Formula; Symmetry; System; Method; Remark; Result
indium gallium zinc oxide InGaZnO₄; #10; complex formed by Al at the Zn position and a missing In atom (AlZn–VIn), cations ordered, In site, first shell of 6 O with mean distance 2.19 Å, m_tot = 2 μB at q = 0 and 1 μB at q = -1; DD-r²SCAN; "one charge is never the lowest (negative U); the same atoms are lower as another defect; the spin is unsure; from an extrapolated curve; such barriers missed their lab check, and real ones can be far lower"; "height of the crossing point above the initial-state minimum in the configuration coordinate diagram, electron capture at q = 0 0.24 eV; classical h⁺ capture barrier (CCD curve crossing, q_initial = -1) 0.00 eV"
a-In-Zn-O (cation ratio In:Zn = 1:5); -; "O atom (bonded to 2 In and 2 Zn; 2.89 Å from the defect) at an O vacancy holding two H (charge +2; as one H on metal and a hydroxyl; the missing O was bonded to 2 In and 2 Zn; nearest metals Zn at 1.8 Å, In at 2.4 Å, In at 2.4 Å, Zn at 2.8 Å and Zn at 3.6 Å)"; HSE06 on r²SCAN geometries; "such values missed their lab check; a learned potential made the glass"; ¹⁷O C_Q 2.46 MHz
clean (0001)-oriented α-Al₂O₃ surface; -; N atom (bonded to C and Ta) of intact adsorbed Ta(NtBu)(NEt2)3, adsorbed at an areal density of 0.73/nm²; r²SCAN+rVV10; partly dissociated, with a bond stretched by over 18%; "interatomic distance between bonded N and C atoms 1.45 Å; interatomic distance between bonded N and Ta atoms 1.78 Å; vertical distance above the highest heavy atom of the adsorbate-free surface 3.2 Å"
InAlP₂:Si (P-4m2, [Si] = 6.8×10²⁰ cm⁻³, 6.25% of Al sites); -; ordered alloy, periodic dopants in charge state q = 0, undoped lattice parameters from r2SCAN, w/o SOC; DFT-r2SCAN; the same calculation in HSE06 missed its lab check; calculated E_g(charged) − E_g(neutral) for the undoped host with as many extra electrons in jellium -0.010 eV
(0001) surface of α-quartz SiO₂ bearing 9.7 geminal silanols per nm², with 4.2 HCl per nm² added; -; recoil ejection of H2O from the surface, center-of-mass impulse on H₂O along the outward normal, with its O atom 3.30 Å below the highest atom and 1 O-Si bond to the substrate, cell area 1.44 nm², T = 0 K; DFT-r2SCAN; -; "O–Si bond length to the surface before the recoil 1.69 Å; mean d_O-H within the group before the kick 1.04 Å; Q_Bader(group) before recoil -0.11 e; Bader charge on the kicked O atom before the kick -1.48 e; mean Bader charge on the bonded Si neighbors before the kick 3.23 e"
diamond cubic Si; Fd-3m; interstitial Ag, charge +1; HSE06 (partly with r²SCAN force constants) + T-matrix; not checked against measurements; lowest frequency of resonant phonon scattering, identified from phase shifts, sharp or broad 2.1 THz
a single S adatom on Au(111); -; -; r²SCAN+rVV10; not checked against measurements; adsorption energy relative to the free atom (negative = bound) -3.891 eV
Ir; #225; aluminum as a solute on the (111) face, Al substituting for a surface-layer Ir atom at the foot of the close-packed B-type step (triangular microfacet) on unreconstructed vicinal (332), terrace width 12.5 Å, one Al per 8.1 Å of step; DFT-PBEsol; converged only to about 0.04 eV; work function change relative to the clean surface -0.07 eV
monoclinic HfO₂; -; complex formed by Sr at the Hf position and a missing O atom (SrHf–VO), charge -1, spin 1/2, on the O site with 3 Hf at a mean 2.08 Å, about C1 symmetry, nucleus: Hf with 6 O at 1.98 to 2.24 Å, 3.56 Å from the atom with the most spin; r²SCAN on HSE06 geometries; -; Voronoi spin population of the atom 0.220 electrons
bare molybdenum (110) substrate; -; "band of the antisymmetric deformation of CH3 bonded to Al and Mo (the lower in wavenumber of 2 such; one mode per cell) at the reacting site after the step AlMe3 → AlMe2* + Me*, 1.1 nm² supercell"; rev-vdW-DF2; "not checked against measurements; the product may have lower forms"; IR intensity per cell from the dynamic dipole normal to the surface 0.0 km/mol
monoclinic HfO2(010) between Pt(111) electrodes; -; "Pt atom (bonded to 1 N at 2.04 Å and 7 Pt at 2.66 to 2.96 Å; bonded to the added N; in the electrode's outer plane) at interstitial N (1.2 Å outside the electrode's outer plane) in a stack"; DFT-r2SCAN; one small model of the interface; topological (Bader) charge of Pt in the ground state 0.09 e
the reaction H2O* → OH* + H* on Rh(111) precovered with 2.5 Me-amd per nm²; -; 1.57 nm² cell, Me-amd: N,N'-dimethylacetamidinate; harmonic transition-state theory on optB88-vdW//rev-vdW-DF2; "the same calculation in rev-vdW-DF2 missed its lab check on clean surfaces' barriers; any barrier to entering the layer is left out"; log₁₀ of the reaction probability per gas-surface collision at 300 °C, without blocking by the layer -4.5